Computed values

Na2BaTi2N4 [I41/acd]; DFT-r2SCAN; theoretical E_P at the smallest direct gap 0.00 eV